Computed values

1. OH-covered amorphous SiO₂ (4.1 nm⁻²), etch step (*O)2SiF(OH) + HF(g) + HF(g) → (*O)2SiF2 + HF(g) + H2O(g) (HF replacing OH, with a second HF as the proton's relay), four-coordinate silicon site, initial bond distances 1.59 Å to fluorine and 1.59, 1.61 and 1.63 Å to oxygen, 1.45 nm² cell: HSE06-D3(BJ)//r2SCAN+rVV10 (remark: r2SCAN+rVV10 missed its lab check on barriers; one patch of a glass that a learned potential made; one site of one small amorphous model; the reference surface relaxed to a lower form; the surface is metastable, as it has a lower form) intrinsic activation energy (relative to the adsorbed reactant) 0.72 eV, transition-state energy relative to the separated reactants -0.23 eV, reverse barrier from the adsorbed products 0.81 eV, Ea,overall (largest rise from any state to a later one, incl. desorption) 0.90 eV
2. otherwise Cl-passivated Si(001)-2×1 surface, reaction AsH3(g) → AsH2* + H* (dissociative adsorption) at the two atoms of one dimer (bare Si and bare Si), lateral cell area of 2.36 nm²: HSE06-D3(BJ)//r2SCAN+rVV10 with a ωB97M-V cluster correction (remark: r2SCAN+rVV10 missed its lab check on barriers) activation barrier from the adsorbed state 0.82 eV, transition-state energy relative to the separated reactants -0.45 eV, reverse activation energy 2.29 eV
3. Si₀.₅Ge₀.₅(100)-(2×1) with its dimer atoms each bearing one Cl, etch step (*Si)GeCl3 + HCl(g) → *SiH + GeCl4(g) (HCl breaking the last Ge-Si back bond; once the site has reacted with 2 Cl2), one Ge at the site coordinated before the step to Cl at 2.17, 2.17 and 2.17 Å and Si at 2.52 Å, 1.22 nm² simulation cell: r2SCAN+rVV10 (remark: this method missed its lab check on barriers; a barrierless path may exist; a higher saddle may lie on the way; includes the strain of a crowded layer; one random arrangement of the alloy; the saddle covers only a later part of the step) intrinsic activation energy (relative to the adsorbed reactant) 0.60 eV, transition-state energy relative to the separated reactants 0.40 eV, Ea,overall (largest rise from any state to a later one, incl. desorption) 0.60 eV
4. β-Si3N4(0001) with 6.0 NH2 and 6.0 NH per nm², etch step (*N)SiF3 + NH3(g) → *NH + SiF3(NH2)(g) (NH3 breaking the last Si-N back bond; once the site has reacted with 2 HF), 1.50 nm² cell: ωB97M-V//r2SCAN+rVV10 (remark: r2SCAN+rVV10 missed its lab check on barriers; a higher saddle may lie on the way; the saddle covers only a later part of the step) intrinsic activation energy (relative to the adsorbed reactant) 1.09 eV, transition-state energy relative to the separated reactants 0.53 eV